Calculated properties

Calculations on a C atom (in C9H23HfN3; bonded to H, N and C) of the adsorbed product of the step O-Hf(NEtMe)3* + H → O-Hf(NEtMe)2(NMeCHMe)* + H2 (earlier: Hf(NEtMe)4 binds at O-H and loses NEtMe as HNEtMe) on α-cristobalite SiO$_2$(101) slab with single (Q3) silanols at a coverage of 4.9 nm⁻² (at a coverage of 0.61/nm²) with r²SCAN ΔSCF on r²SCAN+rVV10 geometries (remark: its lab check passed, but had no case like this; the product may have lower forms; about the mean of a spin-split line) yield a C 1s binding energy (referenced to the vacuum level of the adsorbate-free surface, calibrated to one measured line) of 289.87 eV.

Calculations on a C atom (bonded to 3 H and C) of intact adsorbed Si(nPr)Cl3 on pristine ruthenium (0001) substrate (at a coverage of 0.99/nm²) with RPBE ΔSCF on r²SCAN+rVV10 geometries (remark: its lab check passed, but had no case like this; at best metastable, as a reacted form is lower) yield a C 1s core-electron binding energy (CEBE) from E$_F$ on a scale anchored to one measured line of 284.54 eV.

With r²SCAN ΔSCF on r²SCAN+rVV10 geometries, we obtain for a C atom (in C4H8O; bonded to 3 H and C) of reacted butanal (inserted into a surface Si-N bond) on NH$_2$/NH-terminated a-Si$_3$N$_4$ (4.3 NH$_2$ nm⁻², 4.3 NH nm⁻²) (at a coverage of 0.86/nm²) (remark: its lab check passed, but had no case like this; one small patch, and a learned potential made the glass; the surface is metastable, as it has a lower form; other products may be lower) a C 1s binding energy (referenced to the vacuum level of the adsorbate-free surface, calibrated to one measured line) of 289.56 eV.

Calculations on a C atom (in C5H13AlO; bonded to 3 H and Al; one of 2 alike) of reacted AlMe2(OiPr) (turned into C5H13AlFO (with F from the slab, on Si)) on F/Si(100)-(2×1) (1 ML, one F per dimer atom) (at a coverage of 0.85/nm²) with PBEsol ΔSCF on r²SCAN+rVV10 geometries (remark: its lab check passed, but had no case like this; other products may be lower) yield a C 1s binding energy (referenced to the vacuum level of the adsorbate-free surface, calibrated to one measured line) of 288.91 eV.

Calculations on a C atom (in C3H5O; bonded to 3 H and C) of reacted EtCOOH (split into C3H5O (on Ir and O) and OH (on Ir)) on Ir(111) with one fcc-bound O atom per four top-layer Ir atoms (2×2 periodicity) (at a coverage of 0.98/nm²) with PBEsol ΔSCF on r²SCAN+rVV10 geometries (remark: its lab check passed, but had no case like this; other products may be lower; the hole is probably overscreened in this small cell) yield a C 1s core-electron binding energy (CEBE) from E$_F$ on a scale anchored to one measured line of 284.40 eV.

Calculations on a C atom (bonded to 3 H and C; C-C 1.53 Å) of intact adsorbed GaEt3 on Mo(110), with half a layer of O in threefold hollows (2×1) (coverage 0.89 per nm²) with PBEsol ΔSCF on r²SCAN+rVV10 geometries (remark: its lab check passed, but had no case like this; at best metastable, as a reacted form is lower) yield a C 1s core-electron binding energy (CEBE) from E$_F$ on a scale anchored to one measured line of 283.95 eV.

Calculations on a C atom (in C2H6AlO; bonded to 2 H, C and Al) of the adsorbed product of the step O-AlEt2* + H2O → O-AlEt(OH)* + C2H6 (earlier: AlEt3 monomer binds at O-H and loses Et as C2H6) on hydroxylated α-Al2O3(0001), with 15.3 bridging OH per nm² (coverage 0.73 per nm²) with HSE06 ΔSCF on r²SCAN+rVV10 geometries (remark: its lab check passed, but had no case like this; the product may have lower forms) yield a C 1s binding energy (referenced to the vacuum level of the adsorbate-free surface, calibrated to one measured line) of 287.91 eV.

Calculations on a C atom (in C10H24MoN3; bonded to N and 3 C; C-N 1.49 Å, C-C 1.53 to 1.54 Å) of the adsorbed product of the step O-H* + Mo(NtBu)2(NMe2)2 → O-Mo(NtBu)2(NMe2)* + HNMe2 on hydroxylated monoclinic HfO$_2$ ($\bar{1}$11) facet with 2.3 terminal OH and 2.3 μ-OH groups per nm² (at a coverage of 0.76/nm²) with PBEsol ΔSCF on r²SCAN+rVV10 geometries (remark: its lab check passed, but had no case like this; the product may have lower forms) yield a C 1s binding energy (referenced to the vacuum level of the adsorbate-free surface, calibrated to one measured line) of 290.73 eV.